HSE06-D3(BJ)//r²SCAN+rVV10 gives the reaction O-H* + Hf(MeCp)2Me(OMe) → O-Hf(MeCp)2(OMe)* + CH4 (Hf(MeCp)2Me(OMe) = methoxo(methyl)bis(methylcyclopentadienyl)hafnium) at a full inhibitor layer of (dimethylamino)trimethylsilane (bound by SiMe3(NMe2) + H* → SiC3H9* + C2H7N; 2.8 per nm²), less one molecule per cell, on OH-terminated amorphous SiO<sub>2</sub> (4.1 OH nm⁻²) (1.45 nm² cell) (remark: not checked against measurements; one patch of a glass that a learned potential made; the slab has a lower form) a ΔE<sub>TS</sub> (vs. separated reactants) of 0.44 eV, an activation barrier from the adsorbed state of 1.48 eV, a shift of the transition-state energy by the inhibitor, inhibited less uninhibited surface, each at its best site of 1.24 eV, a reaction energy from the separated reactants to the adsorbed products of -1.83 eV and a net reaction energy with reactants and products at infinite separation of -1.69 eV.